First-principles data

Compound & Theory & Valence band discontinuity ΔE$_v$ (positive if higher in BaSb$_2$O$_6$) [eV] & Conduction band discontinuity ΔE$_c$ (positive if higher in BaSb$_2$O$_6$) [eV] \\
\hline
P-31m BaSb2O6(10-12) on Pm-3m SrMnO3(100) & r2SCAN+rVV10 with HSE06 band edges & -1.44 & 1.47 \\